Simulation summary

At the a learned potential, harmonic, on a structure that the potential relaxed and DFT didn't level, Li2Be9H20 [I-4] shows a lowest zone-center optical phonon frequency (MLIP, imaginary shown as negative) of -45 1/cm, a MLIP highest zone-center phonon frequency without the non-analytical correction of 2127 1/cm, a MLIP-predicted frequency of the softest cell-doubling mode (negative for an unstable mode) of -88 1/cm, a largest imaginary phonon frequency from a machine-learning potential (given as negative, 0 if none) of -88 1/cm and a highest phonon frequency from a machine-learned interatomic potential of 2204 1/cm.
According to a learned potential, harmonic, on a structure that the potential relaxed and DFT didn't, CsSbF6 [P3m1] has a lowest zone-center optical phonon frequency (MLIP, imaginary shown as negative) of 13 1/cm, a MLIP highest zone-center phonon frequency without the non-analytical correction of 669 1/cm, a MLIP-predicted frequency of the softest cell-doubling mode (negative for an unstable mode) of 11 1/cm, a largest imaginary phonon frequency from a machine-learning potential (given as negative, 0 if none) of 0 1/cm, a highest phonon frequency from a machine-learned interatomic potential of 701 1/cm and a MLIP-predicted mean phonon wavenumber of 273 1/cm.
At the a learned potential, harmonic, on a structure that the potential relaxed and DFT didn't level, Ba3CaNd2Zn12 [Imm2] shows a lowest zone-center optical phonon frequency (MLIP, imaginary shown as negative) of 38 1/cm, a MLIP highest zone-center phonon frequency without the non-analytical correction of 176 1/cm, a MLIP-predicted frequency of the softest cell-doubling mode (negative for an unstable mode) of 19 1/cm, a largest imaginary phonon frequency from a machine-learning potential (given as negative, 0 if none) of 0 1/cm, a highest phonon frequency from a machine-learned interatomic potential of 178 1/cm and a MLIP-predicted mean phonon wavenumber of 107 1/cm.
According to a learned potential, harmonic, on a structure that the potential relaxed and DFT didn't, Ti4N5 [I4/m] has a lowest zone-center optical phonon frequency (MLIP, imaginary shown as negative) of 131 1/cm, a MLIP highest zone-center phonon frequency without the non-analytical correction of 643 1/cm, a MLIP-predicted frequency of the softest cell-doubling mode (negative for an unstable mode) of 102 1/cm, a largest imaginary phonon frequency from a machine-learning potential (given as negative, 0 if none) of 0 1/cm, a highest phonon frequency from a machine-learned interatomic potential of 720 1/cm and a MLIP-predicted mean phonon wavenumber of 414 1/cm.